Simulation summary

Calculations on C11H11N5O5 [P-1] with r²SCAN+rVV10 yield a 2p-projected electron count per N site in the occupied bands of 3.4 and a centroid of the occupied N 2p PDOS (E_VBM = 0) of -5.72 eV.

With r²SCAN+U, we obtain for MgMn4O8 [P-1] an average electron effective mass of 1.80 m0.

Calculations on Cu3Co3S8 [R-3m] with DFT-r2SCAN yield an average partial charge on copper by Bader partitioning of 0.65 e, an average partial charge on cobalt by Bader partitioning of 0.81 e and an average partial charge on sulfur by Bader partitioning of -0.55 e.

With r²SCAN+rVV10, we obtain for BaAg2ZrS4 [I222] a NN Zr–S separation of 2.42 Å, a NN Ag–S separation of 2.45 Å and a NN Ba–S separation of 3.28 Å.

Calculations on C16H13CuIN2P [P-1] with DFT-HSE06 yield a theoretical band gap of 3.1 eV.

Calculations on Fr2LiMoF6 [Fm-3m] with r²SCAN+U yield a formation energy relative to the convex hull of 32 meV atom⁻¹, a density ρ of 6.41 g cm⁻³ and a SOC-corrected formation energy of -2.947 eV atom⁻¹.

Calculations on Rb3LiU3Se8 [R-3m] with r²SCAN+rVV10 yield an average electron effective mass of 4.90 m0.

Calculations on Hf2NiPdCu2In2 [P-4m2] with DFT-r2SCAN yield a formation enthalpy of -0.4 eV atom⁻¹.

With r²SCAN shifted to the HSE06 gap, we obtain for LiSc2TaN4 [Fmm2] a long-wavelength limit of the optical refractive index n∞ of 2.82, an optical permittivity ε_opt of 7.98, a refractive index at 589 nm of 3.10, a zero-frequency electronic birefringence Δn(0) of 0.113, a birefringence at a wavelength of 589 nm of 0.218 and an optical absorption edge at 1 μm⁻¹ (direct transitions only) of 2.08 eV.

With DFT-r2SCAN, we obtain for Sr2SiS4 [Pnma] a formation energy relative to the convex hull of 46 meV atom⁻¹, a cohesive energy of 4.64 eV atom⁻¹ and a density ρ of 3.22 g cm⁻³. Measurements on Sr2SiS4 (monoclinic, P21/m) find a density of 3.23 g/cm³ (X-ray density).

Calculations on scheelite cerium niobate with r²SCAN+U yield a 5d-projected electron count per Ce site in the occupied bands of 1.1, a centroid of the occupied Ce 5d PDOS (E_VBM = 0) of -5.53 eV, a 4f-projected electron count per Ce site in the occupied bands of 1.2, a centroid of the occupied Ce 4f PDOS (E_VBM = 0) of -0.41 eV, a 4d-projected electron count per Nb site in the occupied bands of 2.6 and a centroid of the occupied Nb 4d PDOS (E_VBM = 0) of -6.00 eV.

Calculations on Ba6PdAu [P-31c] with DFT-r2SCAN yield a formation enthalpy of -0.4 eV atom⁻¹.

With DFT-HSE06, we obtain for CaRhIrSn2 [P4/nmm] a theoretical band gap of 0.0 eV.

With r²SCAN+U, we obtain for NaZnCrF6 [P-31c] an ab-plane effective electron mass of 24 m0.

With DFT-r2SCAN, we obtain for LaRh2Sn4 [Pnma] an elastic constant C44 of 59.9 GPa, an elastic constant C55 of 47.0 GPa and an elastic constant C66 of 48.4 GPa.

With DFT-r2SCAN, we obtain for ScZr5C6 [C2/m] an elastic constant C11 of 417 GPa, an elastic constant C12 of 116 GPa, an elastic constant C13 of 119 GPa, an elastic constant C22 of 419 GPa, an elastic constant C23 of 120 GPa and an elastic constant C33 of 414 GPa.

With DFT-r2SCAN, we obtain for LiNiCr4Se8 [F-43m] a net magnetization of 0.38 T and a spin polarization ratio at the Fermi level of 54 %.

With DFT-r2SCAN, we obtain for Sc3Ir4Ga [R-3m] a 4p-projected electron count per Ga site in the occupied bands of 2.4 and a Ga 4p-band center vs. EF (occupied states) of -4.17 eV.

With DFT-r2SCAN, we obtain for MgHf2C [P6_3/mmc] a formation enthalpy of -0.5 eV atom⁻¹.

With DFT-r2SCAN, we obtain for Na2CuP [Cmcm] a B/G of 1.63, a speed of longitudinal sound waves of 4.77 km s⁻¹, a transverse sound velocity of 2.77 km s⁻¹, an average acoustic velocity of 3.08 km s⁻¹, a Debye characteristic temperature of 341 K and a κph,min of 0.80 W m-1 K-1.

With DFT-r2SCAN, we obtain for SrMg3Cu [Pm-3m] a 3d-projected electron count per Cu site in the occupied bands of 9.9 and a Cu 3d-band center vs. EF (occupied states) of -3.39 eV.

With r²SCAN+U, we obtain for Ba2V(BO3)2 [C2/m] an absolute value of the nuclear quadrupole coupling constant of vanadium of 1.92 MHz, a maximum vanadium nuclear quadrupole resonance (NQR) frequency of 0.410 MHz, a principal EFG component Vzz at the B site of 2.63 ×10²¹ V/m², a η of the EFG at B of 0.00, an absolute value of the nuclear quadrupole coupling constant of boron of 2.58 MHz and a maximum boron nuclear quadrupole resonance (NQR) frequency of 1.29 MHz.

With r²SCAN+rVV10, we obtain for C11H16N4O5 [P2_1] an electron effective mass along the a axis of 2.3 m0.

Calculations on MgZr6Zn23 [Fm-3m] with DFT-r2SCAN yield a Drude plasma energy ħΩ_p of 2.36 eV, an rms electron group velocity at EF of 3.75 ×10⁵ m/s and a resistivity–mean free path product (ρλ) of 37.0 ×10⁻¹⁶ Ω m².